Computed values

With PBE0-D3(BJ), we obtain for gaseous Sb(NMe2)2 a central-atom-to-ligand Sb-N distance of 2.021 Å, an IAO net atomic charge on the central antimony atom of 0.64 e and a q(Sb) of the central atom from Bader analysis of 1.01 e.